With r2SCAN meta-GGA, we obtain for a Ga atom (bonded to 4 O; 3.31 Å from the defect) at an O vacancy (charge +2; the missing O was bonded to 1 In, 1 Ga and 1 Zn; nearest metals Zn at 2.0 Å, In at 2.3 Å, Ga at 2.9 Å, Zn at 3.2 Å and Ga at 3.3 Å) in InGaZnO4 (amorphous, low density, 4.75 g/cm³) (remark: such values missed their lab check; a learned potential made the glass) a quadrupole coupling C_Q of ⁷¹Ga of -24.7 MHz and a field-gradient asymmetry η of 0.74.

With HISS, we obtain for O interstitial in amorphous In-Ga-Zn-O (In:Ga:Zn = 2:3:1) (at a site where it relaxes in charge state 0 to a peroxide ion, with O–In bonds of 2.11 and 2.17 Å on one O and 2.12 and 2.12 Å on the other) (remark: a learned potential made the glass; not checked against measurements, and a related check on crystals missed; one site in one model) a transition level below conduction band (0/-2) of 1.74 eV and a transition level above valence band (0/-2) of 1.74 eV.

Calculations on the gas-phase ion-pair formation e⁻ + Sc(OMe)3 → Sc(OMe)2⁺ + OCH3⁻ + e⁻ with PBE0-D3(BJ)//ωB97X-D3(BJ) (remark: not checked against measurements) yield a thermochemical threshold energy at 0 K of 8.98 eV.

Calculations on the reaction Si-Si + NH3 → Si-NH2 + H-Si of one molecule with one Si-Si bond in hydrogenated amorphous silicon carbide (SiC:H) with 42% H (modelled as Si40C44H60) (at one 2.33 Å bond picked as typical, with the attacked Si bonded to 1 H, 1 C and 2 Si, and the leaving Si to 3 C and 1 Si at angles of 99°, 103° and 114° to the bond) with r2SCAN on r2SCAN+rVV10 geometries (remark: the same calculation in r2SCAN+rVV10 missed its lab check on reaction energies; the glass is a bond-switching model; other bonds change too) yield a reaction energy (from the free gas and the empty glass, negative if favourable) of 1.75 eV.

Calculations on the gas-phase dissociation APTES⁺ → CH3CH2OSi(O)(OCH2CH3)CH2CH2CH2NH2 + C2H5⁺ (parent molecule: (3-aminopropyl)triethoxysilane) with ωB97M-V//ωB97X-D3(BJ) (remark: not checked against measurements) yield a dissociation energy at 0 K of 3.98 eV.

With CCSD(T)//ωB97X-D3(BJ), we obtain for gaseous GeH2(OH2) (name: aquadihydridogermanium) (remark: not checked against measurements) a vertical ionization energy of 8.54 eV, an adiabatic ionization energy of 7.76 eV, an adiabatic electron affinity (the anion is in loosely held pieces) of 1.03 eV and an anion vertical detachment energy (the anion is in loosely held pieces) of 1.50 eV.

Calculations on the gas-phase dissociative electron attachment e⁻ + InCl(PH3) → In(PH3)⁻ + Cl with B2GP-PLYP-D3(BJ)//ωB97X-D3(BJ) (remark: not checked against measurements) yield a thermochemical threshold energy at 0 K of 4.20 eV.

Calculations on Al(CH3)2* + MoBr4* → Al(CH3)2Br* + MoBr3* on Mo(110) with optB88-vdW//rev-vdW-DF2 (remark: the same calculation in rev-vdW-DF2 missed its lab check; only an estimate, as no saddle converged; a reactant or product has no intact minimum) yield an activation barrier from the separately adsorbed reactants of 0.79 eV.

With rev-vdW-DF2, we obtain for the band of the antisymmetric deformation of CH3 bonded to Si (6 modes per cell) at the reacting site after the step O-H* + SiMe3(NMe2) → O-SiMe3* + HNMe2 on hydroxyl-covered monoclinic ZrO2(-111) with 4.5 bridged OH groups per nm² (A_cell = 1.3 nm²) (remark: such values missed their lab check in r2SCAN+rVV10; the product may have lower forms) a harmonic wavenumber (intensity-weighted mean) of 1405 cm-1.

With r2SCAN-D4/SMD//B3LYP-D4, we obtain for the aqueous cleavage of the Si-N bond of Si(NH2)(OH)2-NH2 (a cluster model of silicon nitride) by acid hydrolysis with H3O⁺ (3 further explicit waters, etchant at 1 mol/L, an alternative to the lowest path found, associative path) (remark: this method missed its lab check; ωB97M-V's Si-N barriers are far below those from measured etch rates) a Gibbs energy barrier at 25 °C (largest rise from the reactants or any minimum reached first) of 31.7 kJ/mol.

With LAK + defect scattering theory, we obtain for Mo_{Nb} in Nb in Im-3m a residual resistivity in the dilute limit of 0.522 μΩ cm per at.%.

With B3LYP-D4/C-PCM with no outer waters, we obtain for the [Ni(C3H6NO3)(H2O)4]⁺ cation in water (octahedral, triplet, ligand bound by 1 amine N and 1 carboxyl O, protonated at alcohol O; ligand, in any protonation state: L-serinate) a O-H bond length of the most positive H of 0.971 Å, a zero-point energy of 533.9 kJ/mol and a coordination number of Ni of 6.

Calculations on a single W self-adatom on W(110) under 1.5% biaxial tension with transition-state theory on RPBE with r2SCAN+rVV10's prefactor (remark: not checked against measurements) yield a rate per path of hopping in the easiest direction (25 °C) of 0.00020 s⁻¹, a rate per path of hopping in the easiest direction (100 °C) of 0.31 s⁻¹, a rate per path of hopping in the easiest direction (250 °C) of 1400 s⁻¹ and a rate per path of hopping in the easiest direction (400 °C) of 140000 s⁻¹.

Calculations on the nitrogen-on-oxygen substitutional defect in Ga2O3 (amorphous) (O site, first coordination shell in the undefected structure: 3 Ga at 1.86, 1.89, 1.96 Å) with HSE06 hybrid DFT (remark: a learned potential made the glass; not checked against measurements, and a related check on crystals missed; a single hole may be bound too weakly; one site in one model) yield a transition level below conduction band (+1/0) of 1.97 eV, a transition level below conduction band (0/-1) of 1.60 eV, a transition level above valence band (+1/0) of 1.61 eV and a transition level above valence band (0/-1) of 1.98 eV.

With r2SCAN + Boltzmann transport with electron-phonon scattering, we obtain for NaCl-type PSn (remark: this method missed its lab check on Hall coefficients for a constant mean free path) an ordinary weak-field Hall coefficient at 295 K (negative if electron-like) of -2.34 ×10⁻¹⁰ m³/C and a phonon-limited Hall mobility at 295 K of 26 cm²/(V s).

With HSE06-D3(BJ) on r2SCAN+rVV10 geometries, we obtain for a monolayer of HfS2 atop a polar Ga2S3 monolayer isostructural with α-In2Se3 (1×1 on 1×1 supercell, polar layer strained to match, on reversing its polarization from pointing away from HfS2 to pointing toward it) (remark: not checked against measurements) a change in energy of 0.67 meV/Å² and a change in the electrostatic potential step (vacuum above minus below) of 3.238 V.

Calculations on polar orthorhombic (Pca21) HfO2 with Al on 6.25% of the cation sites, Si on 3.12% of the cation sites and compensating vacancies on 1.56% of the O sites (stress-free, one quasi-random Hf29Al2SiO63 cell, single domain, axis 1 the long one and 3 along the polarization as counted from fluorite) with r2SCAN meta-GGA (remark: not checked against measurements) yield a piezoelectric constant e33 of -1.62 C/m², a piezoelectric constant e31 of -2.16 C/m², a piezoelectric constant e32 of -1.49 C/m², a piezoelectric constant e15 of -0.51 C/m² and a piezoelectric constant e24 of 0.86 C/m².

With RPBE//rev-vdW-DF2, we obtain for the reaction BHCl2* → BHCl* + Cl* on Ir(111) (remark: not checked against measurements) a reaction energy (each species adsorbed separately) of -0.33 eV.

With LDA on r2SCAN+rVV10 geometries, we obtain for the 180° polarization domain wall on the (010) plane of orthorhombic Zr0.75Hf0.25O2 (space group No. 29, Pca2_1) (with the tetragonal pattern kept and the polar layers shifted by half a cell, cations ordered with one Hf in each 12-atom cell) (remark: not checked against measurements; the cell's two walls differ) a wall energy of 316 mJ/m² and a barrier for the whole wall to move one step (with oxygen staying in its cation tetrahedron) of 64.1 mJ/m².

With DD-RSH-CAM, we obtain for Si_{i} in 2H-MoS2 in P63/mmc (remark: a lower state may be missing; a further charge may be stable; this method missed its lab check) a highest stable charge of 2 e and a lowest stable charge of -2 e.

Calculations on gaseous Sb(NH2)3 (name: triamidoantimony) with ωB97M-V//ωB97X-D3(BJ) (remark: not checked against measurements) yield a vertical ionization energy of 8.76 eV and an adiabatic ionization energy of 8.18 eV.

Calculations on the edge dislocation with b = 1/3⟨11-20⟩ and a prismatic glide plane in Zr in P63/mmc (1/3⟨11-20⟩ dislocation on (1-100), line parallel to [0001], dipole separation 25 Å under periodic boundary conditions) with RPBE on PBEsol geometries (remark: not checked against measurements) yield a line energy (core and elastic parts) of 0.704 eV/Å.

Calculations on a C atom (in C3H9Si; bonded to 3 H and Si, and to Al of the surface) of reacted SiMe4 (split into C3H9Si (on Al and N) and CH3 (on Al)) on clean AlN(10-10) surface (1.08 nm⁻² coverage) with HSE06 ΔSCF on r2SCAN+rVV10 geometries (remark: not checked against measurements; other products may be lower) yield a core-level C 1s binding-energy shift (relative to C bonded to 3 H and Si in gaseous SiMe4) of 0.08 eV.

Calculations on polar o-HfO2 with 3.12% of the cations replaced by Be and 1.56% of the O sites left vacant as compensation (one Hf31BeO63 quasi-random supercell as a single-domain (001) film, equibiaxial strain of -2%, Voigt axes set with 1 on the long axis and 3 on the polarization vector counted from the fluorite structure) with DFT-LDA (remark: not checked against measurements) yield an elastic constant C44 of 90 GPa, an elastic constant C55 of 97 GPa and an elastic constant C66 of 145 GPa.